DFT results

## electron-attachment-induced NH$_{3}$ loss from gas-phase SnF$_{4}$(NH$_{3}$) giving SnF$_{4}$⁻
r2SCAN-D4//ωB97X-D3(BJ) results
remark: not checked against measurements
thermochemical reaction threshold ΔE(0 K): -1.32 eV

## the intermediate in the aqueous cleavage of the Si-O bond of Si(OH)3-OH by H3PO4 with H3O⁺, 3 further explicit waters, etchant at 1 mol/L, its parts already together, associative path; at this point: adduct
B3LYP-D4/C-PCM results
Si-O bond distance (bond to the leaving group): 1.939 Å

## PCl$_{3}$ adsorbed on the fluorinated m-HfO$_{2}$(-111) surface with a surface F density of 18.3 nm⁻², not dissociated, surface concentration 0.76E14 cm-2
rev-vdW-DF2//r2SCAN+rVV10 results
remark: not checked against measurements; the surface is metastable, as it has a lower form
energy of adsorption, negative when adsorption is favorable: -0.35 eV

## ring species cyclo[C(CH$_{3}$)(SiCl$_{2}$)CHCHCHCH] adsorbed on Si-terminated PtSi(011), axes ordered b < a < c
rev-vdW-DF2 results
Bader charge on the adsorbate (net): -0.87 e
ΔWF on adsorption, 1.58 nm² per adsorbate: -0.24 eV
highest harmonic wavenumber of the adsorbate: 3097 cm^-1

## Cu (Fm-3m, No. 225), Cl-F pair (Cl on Cu's site and F on Cu's site), 108-atom host supercell
r2SCAN meta-GGA results
remark: this method missed its lab check on indium's pairs in Cu and Ag; the two sharing one site, which wasn't tried, may be lower
binding energy of the lowest-energy configuration found (positive = attractive): 0.825 eV

## single N$_{2}$ molecule on pristine free-standing 2D SiO$_{2}$ (hexagonal bilayer), translocation transition state
r2SCAN+rVV10 results
ω$_{max}$ of the guest (harmonic, fixed sheet): 2455 cm^-1
guest harmonic frequency ω (mode 2 in descending order, sheet held rigid): 258 cm^-1
wavenumber of the guest's 3rd highest vibration in the harmonic approximation (sheet immobilized): 255 cm^-1
ν$_{harm}$ of the permeant's 4th highest vibration with the membrane immobilised: 209 cm^-1
ν$_{harm}$ of the permeant's 5th highest vibration with the membrane immobilised: 207 cm^-1
imaginary frequency along the path in the rigid-sheet approximation: 113 cm^-1

## oxidation by aqueous HO$_{2}$⁻ of the Ge–Ge bond in germanium modeled as a GeH(GeH$_{3}$)(OH)–GeH$_{3}$ cluster, 3 extra explicit waters, c(etchant) = 1 mol/L, oxidation in one step
LC-ωPBE-D3(BJ)/SMD//B3LYP-D4 results
remark: this method missed its lab check; ωB97M-V's barriers for Ge and SiGe are far above those from measured etch rates
effective activation Gibbs energy at 25 °C (maximum rise above the lowest preceding minimum, reactants included): 110.1 kJ mol⁻¹
log10 of the per-bond transition state theory rate in s⁻¹ at 25 °C in 1 M etchant: -6.5

## amorphous In-Ga-O with In:Ga = 1:2, O atom (bonded to 2 In and 2 Ga; 2.78 Å from the defect) at an O vacancy (charge +2; the missing O was bonded to 2 In and 2 Ga; nearest metals In at 2.1 Å, Ga at 2.4 Å, Ga at 2.5 Å, In at 2.5 Å and Ga at 3.6 Å)
r2SCAN meta-GGA results
remark: such values missed their lab check; a learned potential made the glass
¹⁷O NMR quadrupolar coupling parameter C_Q: 3.96 MHz
EFG asymmetry parameter η: 0.39

## the reaction CH3NC(CH3)NCH2* → CH3NC(CH3)NCH* + H* on Al/Rh-terminated RhAl(110)
rev-vdW-DF2 results
C-H bond length in the transition state (breaking bond): 1.58 Å
imaginary frequency of the transition state (magnitude, rigid slab): 760 cm^-1
net charge on the adsorbate at the saddle point (Bader partitioning): -0.95 e
ZPVE correction to the forward barrier height: -0.15 eV

## gas-phase reaction La(NCO)3 → La(NCO)2 + NCO
ωB97M(2)//PBE0-D3(BJ) results
remark: not checked against measurements
reaction enthalpy for bond cleavage at 298 K: 505.7 kJ mol⁻¹

## interface between SiO$_{2}$ and Si(001), Si dangling bond (backed by three Si, a model of the Pb1 centre) near the interface, 0.6 Å into the Si from interface 2, total charge 0, reaction: Si-H + HF → Si-F + H2
RPBE results
remark: one path at one site in one model; the products have a lower arrangement; not checked against measurements
activation energy of the reverse reaction: 1.75 eV
energy difference between final and initial states, E$_{f}$ − E$_{i}$: -0.35 eV

## product-side complex on the gas-phase silylation pathway from Pt(CH$_{2}$CHCH$_{2}$)$_{2}$ + SiH$_{4}$ to Pt(CH$_{2}$CHCH$_{2}$)(SiH$_{3}$) + CH$_{3}$CHCH$_{2}$, singlet spin state
PBE0-D3(BJ)//ωB97X-D3(BJ) results
remark: not checked against measurements
enthalpy relative to the separated reactants at 298 K: -119.1 kJ mol⁻¹

## AuCd-type MoPt
DFT (PBEsol) results
remark: not checked against measurements
λ: 0.516
λ$_{tr}$ along the a axis: 0.508
transport e-ph coupling strength in the b direction, λ$_{tr}$,b: 0.611
transport electron-phonon coupling constant λ$_{tr}$ along c: 0.503
logarithmically averaged phonon energy ħω_log: 19.3 meV

## 180° domain wall on the (100) plane of Pca2_1 Hf$_{0.5}$Zr$_{0.5}$O$_{2}$, with the tetragonal pattern reversed and the polar layers in register, cations ordered in planes that alternate along c
LDA on r2SCAN+rVV10 geometries results
remark: not checked against measurements
domain-wall energy: 242 mJ/m²
domain-wall migration barrier for a one-step move of the whole wall, oxygen crossing the cation plane: 44.9 mJ/m²

## gaseous RuF3(NH2)⁺, cation of: amidotrifluororuthenium
ωB97M-V//ωB97X-D3(BJ) results
spin multiplicity of the ground state: 2

## the Σ5 (310)[001] symmetric tilt grain boundary in fcc Ir
PBEsol + Landauer transport results
remark: the same calculation in r2SCAN missed its lab check
RA: 0.787 fΩ m²
mean electron reflectivity: 61.8 %
Landauer conductance per unit area: 0.7853 ×10¹⁵ S/m²